Calculated properties

We ran HSE06 on r2SCAN geometries on a Ga atom (bonded to 4 O; 3.92 Å from the defect) at an O vacancy (charge +2; the missing O was bonded to 3 Ga; nearest metals Ga at 2.2 Å, Ga at 2.3 Å, Ga at 2.4 Å, Ga at 2.9 Å and Ga at 3.3 Å) in amorphous Ga-Zn oxide (Ga:Zn = 5:1) (remark: such values missed their lab check; a learned potential made the glass) and found that its ⁷¹Ga quadrupolar coupling constant C_Q is 27.7 MHz.
We ran LAK on r2SCAN geometries on a Ga atom (with a share of the trapped electrons; neighbours O at 1.89, 1.91 and 1.98 Å; nearest metal Ga at 2.52 Å; 1.63 Å from the defect) at an O vacancy (charge 0; the missing O was bonded to 2 Ga and 1 Zn; nearest metals Ga at 1.5 Å, Ga at 1.6 Å, Zn at 2.7 Å, Ga at 3.0 Å and Ga at 3.5 Å) in amorphous In-Ga-Zn oxide (In:Ga:Zn = 1:4:1) (remark: such values missed their lab check; a learned potential made the glass) and found that its ⁷¹Ga quadrupolar coupling constant C_Q is -25.7 MHz and its electric field gradient asymmetry parameter is 0.58.
When a Ga atom (bonded to 4 O; 3.09 Å from the defect) at an O vacancy with one H 2.6 Å away (charge -1; as H on metal; the missing O was bonded to 3 In; the metals nearest to the vacant site are In at 1.5 Å, In at 2.0 Å, In at 2.3 Å, Ga at 3.1 Å and Zn at 3.2 Å) in amorphous In-Ga-Zn-O (In:Ga:Zn = 2:3:1) is calculated with r2SCAN (remark: such values missed their lab check; a learned potential made the glass; metals trap two of the electrons, and in HSE06 such forms are almost never as stable as charge +1), the ⁷¹Ga quadrupolar coupling constant C_Q is -14.4 MHz and the electric field gradient asymmetry parameter is 0.72.
When a Ga atom (bonded to 5 O; 2.66 Å from the defect) at an O vacancy with one H 3.0 Å away (charge +1; as H on metal; the missing O was bonded to 2 In and 2 Ga; the metals nearest to the vacant site are In at 2.2 Å, Ga at 2.4 Å, Ga at 2.4 Å, In at 2.8 Å and Ga at 3.4 Å) in amorphous indium-gallium oxide (1:1 In:Ga) is calculated with LAK on r2SCAN geometries (remark: such values missed their lab check; a learned potential made the glass; the sign means little, as η is near 1), the ⁷¹Ga quadrupolar coupling constant C_Q is 13.9 MHz.
When a Ga atom (bonded to 5 O at 1.88 to 2.11 Å) in amorphous In-Ga-Zn-O (In:Ga:Zn = 3:2:1) (pristine, quenched model 3) is calculated with r2SCAN with semicore states (remark: such values missed their lab check; a learned potential made the glass), the ⁷¹Ga quadrupolar coupling constant C_Q is 5.7 MHz.
When a Ga atom (bonded to 4 O; 3.60 Å from the defect) at an O vacancy (charge 0; the missing O was bonded to 3 Ga; nearest metals Ga at 1.6 Å, Ga at 1.8 Å, Ga at 2.1 Å, Ga at 3.1 Å and Ga at 3.3 Å) in amorphous Ga2O3 is calculated with HSE06 on r2SCAN geometries (remark: such values missed their lab check; a learned potential made the glass), the ⁷¹Ga quadrupolar coupling constant C_Q is 21.6 MHz.
When a Ga atom (neighbours O at 1.78, 1.91 and 1.92 Å; H at 1.59 Å; nearest metal Ga at 2.97 Å; 1.59 Å from the defect) at an O vacancy holding one H (charge +1; as H on metal; the missing O was bonded to 4 Ga; nearest metals Ga at 1.9 Å, Ga at 2.2 Å, Ga at 2.3 Å, Ga at 2.5 Å and Ga at 3.3 Å) in amorphous indium-gallium oxide (1:5 In:Ga) is calculated with HSE06 on r2SCAN geometries (remark: such values missed their lab check; a learned potential made the glass), the ⁷¹Ga quadrupolar coupling constant C_Q is 30.5 MHz and the electric field gradient asymmetry parameter is 0.74.
We ran LAK on r2SCAN geometries on a Ga atom (bonded to 4 O at 1.81 to 1.89 Å) in amorphous In-Ga-Zn-O (In:Ga:Zn = 1:3:2) (pristine, quenched model 6) (remark: such values missed their lab check; a learned potential made the glass) and found that its ⁷¹Ga quadrupolar coupling constant C_Q is 11.0 MHz.
When a Ga atom (bonded to 4 O and 1 H; to 5 O without the defect; 2.00 Å from the defect) at an O vacancy holding one H (charge -1; as H on metal; the missing O was bonded to 3 Ga; nearest metals Ga at 1.6 Å, Ga at 2.1 Å, Ga at 2.9 Å, In at 3.1 Å and In at 3.4 Å) in amorphous In-Ga oxide (In:Ga = 1:2) is calculated with HSE06 on r2SCAN geometries (remark: such values missed their lab check; a learned potential made the glass; metals trap two of the electrons, and in HSE06 such forms are almost never as stable as charge +1; includes a lasting rearrangement of the glass), the ⁷¹Ga quadrupolar coupling constant C_Q is -14.7 MHz.
We ran LAK on r2SCAN geometries on a Ga atom (with a share of the trapped electrons; neighbours O at 1.87, 1.90 and 1.93 Å; nearest metal Ga at 2.46 Å; 3.48 Å from the defect) at an O vacancy holding one H (charge -1; as H on metal; the missing O was bonded to 2 Ga and 1 Zn; nearest metals Ga at 1.6 Å, Zn at 1.8 Å, Ga at 3.1 Å, Zn at 3.4 Å and Ga at 3.5 Å) in amorphous gallium-zinc oxide (2:1 Ga:Zn) (remark: such values missed their lab check; a learned potential made the glass; metals trap two of the electrons) and found that its ⁷¹Ga quadrupolar coupling constant C_Q is -26.0 MHz and its electric field gradient asymmetry parameter is 0.72.
When a Ga atom (bonded to 4 O; 2.51 Å from the defect) at interstitial H (charge -1; as a hydroxyl; nearest metals Ga at 2.3 Å, Ga at 2.5 Å, Ga at 2.5 Å, Zn at 3.0 Å and Zn at 3.5 Å) in amorphous gallium-zinc oxide (1:2 Ga:Zn) is calculated with HSE06 on r2SCAN geometries (remark: such values missed their lab check; a learned potential made the glass; metals trap two of the electrons, and in HSE06 such forms are almost never as stable as charge +1), the ⁷¹Ga quadrupolar coupling constant C_Q is 11.7 MHz.
We ran LAK on r2SCAN geometries on a Ga atom (bonded to 5 O; to 4 O without the defect; 3.55 Å from the defect) at an O vacancy holding one H (charge -1; as H on metal; the missing O was bonded to 3 In and 1 Zn; nearest metals Zn at 2.1 Å, In at 2.3 Å, In at 2.5 Å, In at 2.5 Å and In at 2.8 Å) in low-density amorphous structure of InGaZnO4 at 5.53 grams per cubic centimetre (remark: such values missed their lab check; a learned potential made the glass; it may ionize in a larger cell; metals trap two of the electrons, and in HSE06 such forms are almost never as stable as charge +1) and found that its ⁷¹Ga quadrupolar coupling constant C_Q is -5.4 MHz.